Simulation summary

- PdNi3 (space group Fm-3m, #225): revPBE energy of formation 0.11 eV/atom
- rock-salt ZrN: LDA lattice constant a 4.531 Å, density 7.514 g/cm³, mean distance to the nearest neighbour 2.265 Å, shortest distance from Zr to another atom 2.265 Å; vs observed: a = 4.62 Å (NaCl type (B1)), density 7.35 g/cm³ (cubic, theoretical density)
- PdPtSn8 (space group C222), +1.5% uniaxial strain along [100]: r²SCAN lattice constant a 6.570 Å, lattice constant b 11.56 Å, lattice constant c 6.383 Å, density 8.571 g/cm³, mean distance to the nearest neighbour 2.808 Å, shortest distance from Pd to its first shell of neighbours 2.808 Å
- V3TaN4 (space group Pmm2, #25): SevenNet-0 (machine-learned potential) volume 9.5 Å³/atom